Computed values

Crystal	Space group	System	Method	Remark	E_vac − E_VBM [eV]
CaZrO3 (calcium zirconate)	R-3	(0001) surface plane, terminated by Ca over 3 O, from the bulk band edges	HSE06 hybrid DFT	-	5.2
PdH2S4O14	P21/c	(101) surface plane, terminated by O (out of SO3) over H, SO (out of SO3), half a plane of O, half a plane of O, O, half a plane of O, 2 O (out of SO3), S, H, Pd, S, SO2 (out of SO3) and 2 O, from the bulk band edges	HSE06 hybrid DFT	-	8.5
aeschynite-type YCrWO6	-	(001) surface plane, terminated by half a plane of YO2 over O, from the bulk band edges	HSE06 hybrid DFT	-	6.6
BiGa2S4	P4/nnc	(100) surface plane, terminated by 2 S over BiGa2, from the bulk band edges	r2SCAN meta-GGA	-	6.8
In2Te2S	Imm2	(010) surface plane, terminated by InTe over S, from the bulk band edges	HSE06 hybrid DFT	-	6.3
SmMg2H7	P41212	(001) surface, ending in H over half a plane of H, Mg and SmH3, from the bulk band edges	r2SCAN meta-GGA	4f levels left out	6.0
Rb2Se5	P212121	(001) surface plane, terminated by Se over RbSe, from the bulk band edges	r²SCAN+rVV10	-	4.7
HoAl3(BO3)4 (holmium aluminum borate)	R32	(01-12) surface plane, terminated by O over AlBO (out of HoAlB2O2), O and O, from the bulk band edges	r2SCAN meta-GGA	4f levels left out	7.8
Sr6Pt(CN2)2N3	P21212	(110) surface, ending in 2 Sr over N, C, Sr, N, 2 N, N, Sr, C, N, 2 Sr, Sr, N, Sr, N and N, from the bulk band edges	r2SCAN meta-GGA	-	2.5
Sr2Ca(BO3)2	C2/m	(11-2) surface, ending in O over SrO, from the bulk band edges	r2SCAN meta-GGA	-	4.9
pekovite (SrSi2B2O8)	-	(001) surface plane, terminated by 2 O over SrB2O, from the bulk band edges	r2SCAN meta-GGA	-	7.3
Cs2In2(Te4O10)(TeO3)2	P-1	(012) surface, ending in O over half a plane of Te and Cs, from the bulk band edges	r2SCAN meta-GGA	-	6.1
Cs(NH3)OH	P21/c	(001) surface plane, terminated by H (out of CsH2) over O, O, H, CsH (out of CsH2), H, N, H, 2 H, Cs, H, N, N, H, Cs, 2 H, H, N, H and CsH2, from the bulk band edges	HSE06 hybrid DFT	-	5.8
Mg2RuH6	Fm-3m	(111) surface plane, terminated by MgH3 over Ru, from the bulk band edges	r2SCAN meta-GGA	-	5.7
BaFeN2	Cmce	(130) surface plane, terminated by Ba over N, Fe, N and Ba, from the bulk band edges	r2SCAN meta-GGA	The ionisation energy lies outside the usual range, so it may be wrong	1.6
hexagonal Li3P	P63/mmc	(0001) surface, ending in Li over LiP, from the bulk band edges	r2SCAN meta-GGA	-	3.1
TiWO4	P2/m	(001) surface plane, terminated by O over Ti, O, O and W, from the bulk band edges	r²SCAN+U	-	6.0
TaNiGa	F-43m	(100) surface plane, terminated by TaGa over Ni, from the bulk band edges	HSE06 hybrid DFT	-	4.7
La2O2(CN2)	P-3m1	(01-11) surface, ending in O over N, from the bulk band edges	HSE06 hybrid DFT	-	5.9
TlSn2Br5	I4/mcm	(102) surface plane, terminated by Sn over Br, from the bulk band edges	r²SCAN+rVV10	-	6.2
ZnSc2S4 thiospinel	-	(100) surface plane, terminated by half a plane of Zn over Sc2S4, from the bulk band edges	r2SCAN meta-GGA	-	6.2
Ca2MgO3	P-3m1	(10-11) surface plane, terminated by half a plane of Ca over O and Ca, from the bulk band edges	HSE06 hybrid DFT	-	4.4
WMo3Se4S4	P3m1	(0001) surface plane, terminated by S over Mo, S and S, from the bulk band edges	HSE06 hybrid DFT	-	5.5
Sr2SiO4 (strontium orthosilicate)	Fddd	(011) surface plane, terminated by Sr over O, from the bulk band edges	HSE06 hybrid DFT	-	6.5
Ba3SiO	Pnma	(100) surface, ending in 2 Ba over Si, from the bulk band edges	HSE06 hybrid DFT	The ionisation energy lies outside the usual range, so it may be wrong	1.6
fergusonite holmium niobate	-	(010) surface plane, terminated by 2 O over Ho, from the bulk band edges	r2SCAN meta-GGA	4f levels left out	7.8
Ba2ZnSi2O7	C2/c	(001) surface plane, terminated by half a plane of ZnO over O, from the bulk band edges	r2SCAN meta-GGA	-	6.9
Pb2MgWO6	Fm-3m	(110) surface, ending in 2 O over Pb2MgWO2, from the bulk band edges	HSE06 hybrid DFT	-	7.1
Pb2CdO2Cl2	C2/m	(110) surface plane, terminated by Cl over PbO, from the bulk band edges	r²SCAN+rVV10	-	6.5
MgGa2GeN4	I-42m	(001) surface plane, terminated by half a plane of Ga over 2 N, from the bulk band edges	r2SCAN meta-GGA	-	5.1
Rb2S5	P212121	(011) surface, ending in Rb (out of Rb2S2) over half a plane of S, RbS2 (out of Rb2S2) and S, from the bulk band edges	HSE06 hybrid DFT	-	4.1
ordered Mg0.2Zn0.8S	P3m1	(10-10) surface plane, terminated by Zn5S5 over Mg2Zn3S5, from the bulk band edges	HSE06 hybrid DFT	-	6.9